Calculated properties

Al2InNaS4 in P4/mcc, gap: HSE06, wavelength: 589, thickness: 500 / r2SCAN with independent particles and HSE06's gap, where absorption reaches 1 per μm / photon energy at which absorption reaches 1 per μm 0.97 eV
Ru2VTa in P4/mmm / GGA-PBE / density 12.07 g/cm³ / energy above competing phases 35 meV/atom / cohesive energy 7.00 eV/atom / states at Fermi level 1.45 per eV per atom
Au2Cu3O6 in C2 / r²SCAN / net moment 0.00 μB per atom
Lu5Mg24 in I-43m / r²SCAN / density 3.53 g/cm³ / energy above competing phases -3 meV/atom / cohesive energy 2.19 eV/atom / states at Fermi level 0.60 per eV per atom